First-principles data

When an O atom (bonded to 1 In, 1 Ga and 2 Zn; 2.65 Å from the defect) at interstitial H (charge -1; as a hydroxyl; nearest metals Ga at 2.4 Å, Zn at 2.7 Å, Ga at 2.8 Å, Zn at 2.8 Å and Zn at 3.0 Å) in amorphous In-Ga-Zn-O (In:Ga:Zn = 3:1:1) is calculated with HSE06 on r2SCAN geometries (remark: such values missed their lab check; a learned potential made the glass; it may ionize in a larger cell; metals trap two of the electrons, and in HSE06 such forms are almost never as stable as charge +1; includes a lasting rearrangement of the glass), the ¹⁷O QCC (C_Q) is 3.17 MHz.
When AlCl3F on Al-terminated gamma-TiAl(110) is calculated with rev-vdW-DF2 (remark: this method missed its lab check), the formation energy w.r.t. Al(s) + HCl(g) + HF(g) + H2(g) is -6.51 eV.
We ran rev-vdW-DF2 on SiCl3OC(CH3)(CHC(CH3)(O))(a) fragmentation to SiCl2OC(CH3)(CHC(CH3)(O))(a) + Cl(a) on (110)-oriented CsCl-type RuSi with Ru and Si in the terminating layer (remark: not checked against measurements; a lower, chelated state may have been missed) and found that its ΔE of reaction with adsorbates at infinite separation is -0.93 eV.
When the aqueous equilibrium [Cd(H2O)7]²⁺ + C2H4NO2⁻ ⇌ [Cd(C2H4NO2)(H2O)4]⁺ + 3 H2O (ligand, in any protonation state: glycinate) is calculated with r2SCAN-D4/SMD//B3LYP-D4 with 12 explicit outer waters (remark: the same calculation in ωB97M-V/SMD missed its lab check; the method's mean absolute error on like measurements is 1.9 log units), the log K for binding at 25 °C is 6.5.